| Compound | Symmetry | Functional | Result |
|---|---|---|---|
| Lu5Re2C7 | Cmmm | r2SCAN | 2p-projected electron count per C site in the occupied bands 3.2; occupied C 2p band center relative to the Fermi level -4.43 eV |
| In2Au2Ca | Pnma | r2SCAN | 5d-projected electron count per Au site in the occupied bands 9.7; occupied Au 5d band center relative to the Fermi level -4.91 eV; 5s-projected electron count per In site in the occupied bands 1.3; occupied In 5s band center relative to the Fermi level -5.74 eV; 5p-projected electron count per In site in the occupied bands 2.5; occupied In 5p band center relative to the Fermi level -3.08 eV |
| Ti5Cr5La8Ca2O30 | P-1 | r2SCAN+U | 3d-projected electron count per Ti site in the occupied bands 2.0; occupied Ti 3d band center relative to the valence band maximum -4.84 eV; 2p-projected electron count per O site in the occupied bands 4.9; occupied O 2p band center relative to the valence band maximum -5.13 eV |
| Pd8PTe2 | C2/m | r2SCAN | 5p-projected electron count per Te site in the occupied bands 4.0; occupied Te 5p band center relative to the Fermi level -5.08 eV |